DFT results

When Zr8Ru3Zn (P4/mmm) is calculated with HSE06 hybrid DFT, the bulk modulus K is 134 GPa. We ran PET-OMat-S (machine-learned potential) on Fe₆MnGe (P4/mmm) and found that its bulk modulus K is 168 GPa. We ran r2SCAN meta-GGA on Hf₄Se (Pm-3m) and found that its bulk modulus K is 123 GPa. When B₃AlSb₄ (Amm2) is calculated with r2SCAN meta-GGA, the bulk modulus K is 83 GPa.